Simulation summary

With DFT (r2SCAN), we obtain for Sc in place of Pt at the interface of PtSi(001) on Si(001) (0.84×10¹⁴ per cm²) (remark: another sort of site lies lower; the Fermi level reaches a band edge; an idealized interface; this method failed its lab check) a Φ_Bn of 0.74 eV and a Φ_Bp of 0.04 eV.
Calculations on Zr5Ge3 on Ge(110) with DFT (r2SCAN) yield an energy per unit interface area of 0.72 J m⁻².